First-principles data

r2SCAN + SOC run on half-Heusler MgPdSb (remark: not checked against measurements) finished: Fermi surface area summed over both spins = 25.8 Å⁻², mean Fermi velocity = 8.94 ×10⁵ m/s, density of states at the Fermi level = 0.401 states/(eV atom)
rev-vdW-DF2 run on HCO adsorbed on Al-terminated γ-TiAl(110) (remark: some starts fell apart, so it may be short-lived) finished: shortest bond from adsorbate C to surface Al = 1.98 Å, shortest bond from adsorbate C to surface Ti = 2.22 Å, shortest bond from adsorbate O to surface Al = 1.91 Å, shortest bond from adsorbate O to surface Ti = 2.08 Å, C-H bond length within the adsorbate = 1.10 Å, C-O bond length within the adsorbate = 1.44 Å
CCSD(T)//ωB97X-D3(BJ) run on gas-phase dissociative electron attachment e⁻ + PEt → P + C2H5⁻ (remark: not checked against measurements) finished: thermochemical threshold energy at 0 K = 2.73 eV
HSE06-D3//r2SCAN+rVV10 run on AlCl3 on suspended monolayer hexagonal BN, non-dissociative adsorption, θ = 0.74 nm⁻² (remark: not checked against measurements; counts from the monomer, though the vapour can be largely dimers) finished: adsorption energy (negative if bound) = -0.87 eV
LC-ωPBE-D3(BJ)/SMD//B3LYP-D4 run on Si–Si bond cleavage in SiH(GeH3)2-SiH3 (SiGe cluster model) by H2O in aqueous solution, model with 3 extra explicit waters, reacting directly in pure water without forming an adduct (remark: this method missed its lab check; the change with temperature is unreliable) finished: log10 of the Eyring rate per bond in s⁻¹ (80 °C, in pure water) = -12.2, log10 of the Eyring rate per bond in s⁻¹ (160 °C, in pure water) = -9.0
r2SCAN run on tetragonal ZrO2 in P42/nmc with Al at 6.25% of the cation sites, compensating O vacancies at 1.56% and non-compensating O vacancies at 1.56% of the O sites, no applied stress, one SQS realization with cell contents Zr30Al2O62 (remark: not checked against measurements) finished: calculated band gap (counting any defect levels) = 1.49 eV
transition-state theory on optB88-vdW//r2SCAN+rVV10 run on amorphous Al2O3 with 7.2 OH/nm², reaction [C8H17S]* + MoCl5 → Cl* + [C8H17S]MoCl4 at a full inhibitor layer of 1-octanethiol (bound by OctSH + OH* → C8H17S* + H2O; 4.5 per nm²), 10 Pa gas pressure, 1.11 nm² cell (remark: not checked against measurements; from a constrained structure, not a true saddle; one patch of a glass that a learned potential made; the separated products may be too high; the slab has a lower form; the top may be a constrained point on the way into the layer; with estimated vibrations) finished: log10 of the net rate per site in s⁻¹, ignoring competing reactions (250 °C) = -2.7, log10 of the net rate per site in s⁻¹, ignoring competing reactions (400 °C) = -2.3, log10 of the net rate per site in s⁻¹, ignoring competing reactions (550 °C) = -1.9
RPBE//rev-vdW-DF2 run on the reaction Ru(CO)5(g) + 6 Al(C2H5)3(g) → RuAl6(s) + 9 C2H4(g) + 9 C2H6(g) + 5 CO(g) (remark: this method missed its lab check, putting depositions too far uphill) finished: electronic reaction energy = 0.45 eV, reaction free energy with each gas at 1 bar (200 °C) = -9.77 eV, reaction free energy with each gas at 1 bar (300 °C) = -11.76 eV, reaction free energy with each gas at 1 bar (400 °C) = -13.68 eV